Calculated properties

Q: What does r²SCAN+U give for Hf4O5Ti (P31m, No. 157)?
A: The average volume per atom is 12.1 A^3/atom.

Task: estimate the G0W0 with spin-orbit coupling result for titanium(II) bromide (TiBr2) (P63/mmc, No. 194).
Answer: calculated band-gap energy 1.03 eV

Task: estimate the r2SCAN meta-GGA result for GeLi2Na4S2Sb (I4/mmm, No. 139).
Answer: reflectance contrast between polarisations at 633 nm 59 points

Task: estimate the r2SCAN meta-GGA result for Hf3TaN2 (P-3m1).
Answer: formation enthalpy -1.29 eV per atom

Task: estimate the r2SCAN meta-GGA result for Pd2Si (P-62m).
Answer: G 53 GPa and Young's modulus 146 GPa

Task: estimate the r²SCAN+rVV10 result for rock-salt TaC (Fm-3m).
Answer: mean interband contribution to Im ε between 800 and 2500 nm 12.0, average 700–1350 nm optical absorption per particle volume for a small spherical nanoparticle in water 3.3 μm² per μm³ and average 400–700 nm optical absorption per particle volume for a small spherical nanoparticle in water 29.7 μm² per μm³

Q: What does r2SCAN meta-GGA give for PbU2O2 (I4/mmm)?
A: The ρ is 11.60 g/cm3, the signed distance to the hull of all other phases (positive above) is -53 meV per atom, the cohesive energy is 6.21 eV per atom and the density of states at the Fermi level is 0.28 per eV per atom.

Q: What does r²SCAN+rVV10 with independent particles and HSE06's gap, at long wavelengths give for BaCuScTeSe2 (Cmcm)?
A: The zero-frequency birefringence at the independent-particle level is 0.244 and the static refractive index in the independent-particle approximation is 2.80.

Task: estimate the HSE06 hybrid DFT result for LiSm3SiSe4S3 (P63).
Answer: ρ 5.53 g/cm3 and signed distance to the hull of all other phases (positive above) -24 meV per atom

Q: What does r²SCAN, from the optical spectrum give for AlLi3 (Pm-3m, No. 221)?
A: The plasma frequency of the conduction electrons is 7.19 eV.

Q: What does r²SCAN+rVV10 give for Cd5SSe4 (P3m1, No. 156)?
A: The bulk modulus is 55 GPa.

Q: What does TASK give for B2Be2F4H3N3 (P1, No. 1)?
A: The excess of the minimum direct energy gap over E_g (DFT, TASK functional) is 0.66 eV.

Q: What does isotropic Eliashberg theory in PBEsol give for Al7Li (Fm-3m, No. 225)?
A: The isotropic Eliashberg T_c is 0.6 K.

Q: What does r²SCAN+rVV10 give for the (001) surface of CsDySb2Te5 (Pnma) (remark: 4f levels left out)?
A: The VBM depth below vacuum is 5.04 eV.

Q: What does r²SCAN+rVV10 give for PbSb2O6 (P-31m)?
A: The G is 49 GPa and the Young's modulus is 127 GPa.

Task: estimate the r2SCAN meta-GGA result for Co4LuY (Immm, No. 71).
Answer: G 51 GPa and Young's modulus 132 GPa